- RbLiTa2O6 in R3, on the lattice of KLiTa2O6: DFT-PBE electron effective mass 0.63 m0
- alpha-LiAlO2 in R-3m, +1.5% biaxial strain in the (0001) plane, other dimensions held: r2SCAN+D3(BJ) electron effective mass 0.50 m0
- YSc2AlN4 in Cm, +0.75% biaxial strain in the (100) plane: r2SCAN+rVV10 electron effective mass 0.31 m0
- Al2InN4Sc in P2/m: DFT-PBEsol (remark: doubtful) electron effective mass 0.54 m0
- KLiO6Ta2 in Cmmm: DFT-PBEsol electron effective mass 0.39 m0
- Ge3SeSnTe3 in Cm, +1% (001) biaxial strain: DFT (LDA) (remark: doubtful) electron effective mass 0.23 m0
- Ga2InN3 in R3: PBE+D3(BJ) electron effective mass 0.10 m0
- GeHfO4 in P-6m2: DFT-PBEsol electron effective mass 0.78 m0